pyrite-type OsS2 (space group Pa-3) | DFT-r2SCAN | bulk over shear modulus: 1.37 | longitudinal sound speed: 6.60 km/s | transverse sound speed: 4.01 km/s | mean sound speed: 4.43 km/s | Debye temperature: 536 K | minimum lattice thermal conductivity: 1.3 W/(m K)
Ni(H$_{2}$PO$_{4}$)$_{2}$·2H$_{2}$O (space group No. 14) | r2SCAN+U+rVV10 | bulk over shear modulus: 1.87 | longitudinal sound speed: 6.02 km/s | transverse sound speed: 3.36 km/s | mean sound speed: 3.74 km/s | Debye temperature: 544 K | minimum lattice thermal conductivity: 1.7 W/(m K)
Mg$_{3}$HgSe$_{4}$ (space group No. 215) | r2SCAN+rVV10 | bulk over shear modulus: 3.23 | longitudinal sound speed: 3.97 km/s | transverse sound speed: 1.86 km/s | mean sound speed: 2.09 km/s | Debye temperature: 208 K | minimum lattice thermal conductivity: 0.48 W/(m K)
NiSi(BO$_{3}$)$_{2}$ (space group No. 148) | r2SCAN+U | bulk over shear modulus: 1.64 | longitudinal sound speed: 9.44 km/s | transverse sound speed: 5.48 km/s | mean sound speed: 6.08 km/s | Debye temperature: 902 K | minimum lattice thermal conductivity: 2.8 W/(m K)
Hf2Co2In (space group P4/mbm) | DFT-r2SCAN (remark: metallic, and in good metals electrons carry most of the heat) | bulk over shear modulus: 1.89 | longitudinal sound speed: 4.41 km/s | transverse sound speed: 2.46 km/s | mean sound speed: 2.74 km/s | Debye temperature: 317 K | minimum lattice thermal conductivity: 0.79 W/(m K)
La2ZnScS5 (space group Cmc21) | DFT-r2SCAN (remark: metallic, and in good metals electrons carry most of the heat) | bulk over shear modulus: 1.98 | longitudinal sound speed: 5.26 km/s | transverse sound speed: 2.89 km/s | mean sound speed: 3.22 km/s | Debye temperature: 344 K | minimum lattice thermal conductivity: 0.79 W/(m K)
Al$_{3}$CrS$_{6}$ (space group No. 146) | DFT-r2SCAN | bulk over shear modulus: 1.53 | longitudinal sound speed: 6.96 km/s | transverse sound speed: 4.11 km/s | mean sound speed: 4.56 km/s | Debye temperature: 521 K | minimum lattice thermal conductivity: 1.2 W/(m K)
InGeIrO$_{6}$ (space group No. 163) | DFT-r2SCAN | bulk over shear modulus: 2.26 | longitudinal sound speed: 6.13 km/s | transverse sound speed: 3.23 km/s | mean sound speed: 3.62 km/s | Debye temperature: 482 K | minimum lattice thermal conductivity: 1.4 W/(m K)
CaY$_{2}$Au$_{6}$ (space group No. 191) | DFT-r2SCAN (remark: metallic, and in good metals electrons carry most of the heat) | bulk over shear modulus: 6.75 | longitudinal sound speed: 2.99 km/s | transverse sound speed: 1.05 km/s | mean sound speed: 1.20 km/s | Debye temperature: 127 K | minimum lattice thermal conductivity: 0.36 W/(m K)
C$_{14}$H$_{6}$CoKN$_{2}$O$_{8}$ (space group No. 88) | r2SCAN+rVV10 | bulk over shear modulus: 2.83 | longitudinal sound speed: 3.97 km/s | transverse sound speed: 1.95 km/s | mean sound speed: 2.19 km/s | Debye temperature: 299 K | minimum lattice thermal conductivity: 0.92 W/(m K)
CaYNi$_{2}$Al$_{4}$ (space group No. 38) | DFT-r2SCAN (remark: metallic, and in good metals electrons carry most of the heat) | bulk over shear modulus: 1.50 | longitudinal sound speed: 6.14 km/s | transverse sound speed: 3.64 km/s | mean sound speed: 4.03 km/s | Debye temperature: 458 K | minimum lattice thermal conductivity: 1.1 W/(m K)
BiIn$_{2}$AlSe$_{6}$ (space group No. 15) | r2SCAN+rVV10 | bulk over shear modulus: 1.89 | longitudinal sound speed: 2.24 km/s | transverse sound speed: 1.24 km/s | mean sound speed: 1.39 km/s | Debye temperature: 134 K | minimum lattice thermal conductivity: 0.28 W/(m K)